Computed values

Formula & Space group & System & Theory & Remark & Result \\
\hline
monoclinic HfO$_{2}$(001) hydroxylated to 7.6 bridged OH groups/nm² & - & surface Hf atom (bonded to 6 O, and to F of the adsorbate; 1.1 Å below the adsorbate-free surface's top heavy atom) beside intact adsorbed HF, adsorbate coverage of 0.95 per nm² & r2SCAN on r2SCAN+rVV10 geometries & at best metastable, as a reacted form is lower & ground-state q$_{Bader}$(Hf) 2.65 e; q$_{Bader}$(Hf) with the core hole (hole charge included) 2.80 e \\
bare AlN(10$\bar{1}$0) surface & - & Hf atom (in C9H17HfN2; bonded to 2 N and 5 C, and to 2 N of the surface) of reacted HfCp(NMe2)3 (split into C9H17HfN2 (on Al and N) and C2H6N (on Al)), adsorbate coverage of 0.59 per nm² & r2SCAN on r2SCAN+rVV10 geometries & other products may be lower & ground-state q$_{Bader}$(Hf) 2.29 e \\
IrSi & Pnma & hafnium diffusion via vacancies, Ir-site species + V_Ir pair, cell setting with b < a < c & r²SCAN & - & Q$_{Bader}$(Hf), lowest-energy state 1.74 e; μ(Hf) in the lowest-energy state 0 μ_B; relaxation volume Ω$_{rel}$ of the lowest-energy state 2.8 Å³; closest Hf-Si contact in the lowest-energy structure 2.59 Å; closest Hf-Ir contact in the lowest-energy structure 2.73 Å \\
β-Si3N4(0001) with 6.0 OH and 6.0 NH per nm² & - & Hf atom (in C12H33HfN4; bonded to 4 N, and to O of the surface) of reacted Hf(NEtMe)4 (turned into C12H33HfN4 (with H from the slab, on O)), coverage 0.67 per nm² & r2SCAN on r2SCAN+rVV10 geometries & the surface is metastable, as it has a lower form; other products may be lower & ground-state q$_{Bader}$(Hf) 2.42 e; q$_{Bader}$(Hf) with the core hole (hole charge included) 2.41 e; screening electrons gained by the adsorbate with the core hole (Bader count, which overstates charge transfer) 0.17 \\
HfZrO$_{4}$ & Pc & F$_{O}$-Ta$_{Hf}$ complex, polar orthorhombic phase, Hf and Zr in alternate (001) planes, charge -2, on the O site with 2 Hf at 2.13 to 2.25 Å and 2 Zr at 2.13 to 2.26 Å, atom: Hf with 6 O at 2.05 to 2.21 Å and 1 F at 2.18 Å, 2.2 Å from the defect & r²SCAN & - & Hf Bader charge q (ground state) 2.66 e; Bader charge difference Δq of Hf (defective minus pristine crystal) 0.00 e \\
hexagonal La$_{2}$O$_{3}$(0001) hydroxylated to 10.0 OH groups/nm² & - & Hf atom (in C7H12HfNO; bonded to O, N and 5 C, and to 3 O of the surface) of the adsorbed product of the step O-Hf(C5H5)(NMe2)2* + H2O → O-Hf(C5H5)(NMe2)(OH)* + HNMe2 (earlier: HfCp(NMe2)3 binds at O-H and loses NMe2 as HNMe2), adsorbate coverage of 0.83 per nm² & r2SCAN on r2SCAN+rVV10 geometries & one of several forms of this termination; the surface is metastable, as it has a lower form; the product may have lower forms; a little less sure, as it converged slowly & q$_{Bader}$(Hf) with the core hole (hole charge included) 2.54 e; screening electrons gained by the adsorbate with the core hole (Bader count, which overstates charge transfer) 0.40 \\
Nb$_{2}$N & P$\bar{3}$1m & hafnium diffusion via vacancies, substituting for Nb, as a complex with a vacant Nb site & r²SCAN & - & q$_{Bader}$(Hf) at the transition state 1.45 e; Hf magnetic moment at the saddle point 0 μ_B; relaxation volume at the saddle point 1.2 Å³; shortest Hf-N interatomic distance at the saddle point 2.16 Å \\
bare Mo(110) & - & Hf atom (bonded to 4 O, and to Mo of the surface) of intact adsorbed Hf(OtBu)4, coverage 0.65 per nm² & r2SCAN on r2SCAN+rVV10 geometries & - & ground-state q$_{Bader}$(Hf) 2.09 e; q$_{Bader}$(Hf) with the core hole (hole charge included) 1.75 e; screening electrons gained by the adsorbate with the core hole (Bader count, which overstates charge transfer) 1.20 \\
TiN(111), with a full layer of O in the places of the next N, and H on one O in three & - & Hf atom (in C11H24HfN3, which has no bond to the surface; bonded to 3 N and 5 C) of reacted HfCp(NMe2)3 (turned into C11H24HfN3 (with H from the slab, with no bond to the surface)), coverage 0.62 per nm² & r2SCAN on r2SCAN+rVV10 geometries & an idealized termination; other products may be lower & ground-state q$_{Bader}$(Hf) 2.27 e \\